First-principles data

formula	symmetry	case	method	remark	result
ordered Hf0.5Zr0.5O2	Pc	iron at the hafnium position (FeHf), net magnetization 6 μB (q = 0), 5 μB (q = -1)	DD-r2SCAN	the same atoms are lower as another defect; the spin is unsure; such values missed their lab check	full width at half maximum of the emission band at 0 K for electron capture at charge 0 0.56 eV
the reaction CHCCHCCHO* + O* → CHCCHCCO* + OH* on Rh(100)	-	-	rev-vdW-DF2	-	carbon-hydrogen distance in the activated complex (bond being broken) 1.37 Å; H–O distance in the transition state, forming bond 1.19 Å; rigid-slab imaginary frequency at the first-order saddle point, given as a positive number 1198 cm-1; net Bader charge of the adsorbate at the transition state -1.14 e; ZPVE correction to the forward barrier height -0.13 eV
abstraction reaction AlH(CH3)2 + CF3 → Al(CH3)2 + CHF3 in the gas phase	-	-	ωB97M-V//ωB97X-D3(BJ)	-	Eckart tunneling coefficient of the highest-lying transition state at 100 °C 1.2; Eckart tunneling coefficient of the highest-lying transition state at 200 °C 1.1; Eckart tunneling coefficient of the highest-lying transition state at 300 °C 1.1; Eckart tunneling coefficient of the highest-lying transition state at 400 °C 1
hydrogenated amorphous carbon (a-C:H) with 36% H (modelled as C96H54)	-	reaction C-C + HBr → C-Br + H-C of one molecule with one C-C bond, lowest found in a search over such bonds	PBE0-D3(BJ) on r2SCAN+rVV10 geometries	the same calculation in r2SCAN+rVV10 missed its lab check on reaction energies; the glass is a bond-switching model; the search may have missed a lower form	reaction energy relative to the gas-phase molecule and the pristine glass (negative = exothermic) -1.05 eV
bare Ir(111) substrate	-	ordered monolayer of the carboxylic acid C12H22O2 (R-COOH → RCOO* + ½ H2, R = undec-10-enyl), molecules packed at 5.24 per nm², 1 to a cell	BEEF-vdW on rev-vdW-DF2 geometries	not checked against measurements	work function of the unfunctionalized surface 5.72 eV
dissociation of adsorbed SiH2I2 into adsorbed SiH2I and I on the Cl-covered, Si-terminated NbSi2(10-12) surface (9.1 Cl nm⁻²)	-	surface cell area 1.53 nm²	r2SCAN+rVV10//rev-vdW-DF2	the same calculation in rev-vdW-DF2 missed its lab check on clean surfaces' barriers; the surface itself rearranges; the layer rearranges into a lower form than its reference; it may split as it lands; the layer has a lower arrangement that the search missed; counts from the reactant's rearranged layer; the top may be too high, as its layer is in a higher form than the reactant's; the search may have missed a lower arrangement of the layer; may include a further rebuilding of the surface	activation energy (Ea) relative to the adsorbed reactant state 3.19 eV
amorphous SrTiO3	-	reaction Sr-O + NH3 → Sr-NH2 + H-O of one molecule with one Sr-O bond, at one 2.5 Å bond picked as typical, with the attacked Sr bonded to 8 O, and the leaving O to 1 Ti and 4 Sr at angles of 87°, 95°, 104° and 105° to the bond	r2SCAN+rVV10	a learned potential made the glass; other bonds change too	ZPE(pre-reaction complex) − ZPE(free molecule) − ZPE(empty glass) 0.14 eV
ordered In0.5Al0.5P	P-4m2	tin at the phosphorus position (SnP)	HSE06	not checked against measurements	highest thermodynamically stable charge state 1 e; lowest stable charge state -1 e
α-In2Se3-type monolayer In2S2Se (S-In-Se-In-S, bottom to top)	-	in a form with sixfold metals and the middle anion off-centre, on the polar form's lattice	r2SCAN	not checked against measurements	ΔE_tot w.r.t. the polar polymorph -25.43 meV per 5-atom cell
the aqueous cleavage of the Ti-N bond of Ti(OH)3-NHTi(OH)3 (a cluster model of the oxidised surface of a nitride of Ti) by H2SO4	-	3 further explicit waters, etchant at 1 mol/L, its parts already together, a path on which the metal first binds the new group	PBE0-D3(BJ)/SMD//B3LYP-D4	this method missed its lab check; includes the metal's uptake of water; the metal may hold too few waters; forms with a further bridge, which can be much lower, were left out	relative Gibbs energy of the pre-reactive complex (25 °C, separated reactants as zero) -69.0 kJ/mol; G(TS1) − G(separated reactants) for Ti–O formation at 25 °C -52.5 kJ/mol; Gibbs free energy of TS2 (Ti–O bond formation) relative to the separated reactants at 25 °C -64.0 kJ/mol
near-interface V_O in a HfO2/SiO2/Si(001) heterostructure	-	1.8 Å into the amorphous HfO2 from interface 3, the second interface of SiO2 with HfO2, at a site bonded to 3 Hf, Fermi level at the VBM of Si, against O2 molecules	r2SCAN	one site in one model; not checked against measurements	defect formation energy in charge state +1 5.90 eV; defect formation energy in charge state 0 6.90 eV
amorphous In-Ga-Zn oxide (In:Ga:Zn = 2:3:1)	-	O atom (bonded to 2 Ga at 1.80 to 1.81 Å), defect-free, quenched sample 5	HSE06 on r2SCAN geometries	such values missed their lab check; a learned potential made the glass	¹⁷O C_Q -5.06 MHz
O dangling bond (backed by one Al and one H) with F in place of the O near the interface of amorphous Al2O3 on monolayer WSe2	-	at a depth of 1.9 Å in amorphous Al2O3 from interface 2	HSE06+D3(BJ)	one site in one model	M_tot (spin) for charge state 0 0.00 Bohr magnetons; F–Al bond length, the shortest bond of the F atom, in charge state 0 1.847 Å; partial charge of the fluorine atom from intrinsic atomic orbitals, charge state 0 -0.50 e
V_O near the interface of m-ZrO2 (001) over amorphous SiO2	-	0.6 Å from interface 2 in a-SiO2, coordinated by 1 Si and 1 Zr	HISS	one site in one model; shallow levels aren't counted	equilibrium defect charge state for EF at the monoclinic ZrO2 VBM 2 e; stable charge state at EF = E_CBM of monoclinic ZrO2 -1 e
α-bismuth(III) telluride	-	tungsten at the bismuth position (WBi)	r2SCAN+rVV10	-	Q_Bader(W), q = +3 1.04 e; Q_Bader(W), q = +2 1.02 e; Q_Bader(W), q = +1 0.97 e; Q_Bader(W), q = 0 0.90 e
1.4×10²¹ cm⁻³ Cd-doped GaAlAs2 (P-4m2 host, Al-site dopant fraction 12.5%)	-	ordered alloy, periodic dopants in charge state q = 0, undoped lattice parameters from r2SCAN, w/o SOC	TASK on r2SCAN geometries	not checked against measurements	EV − EF 0.238 eV; conduction band minimum relative to the Fermi level 2.097 eV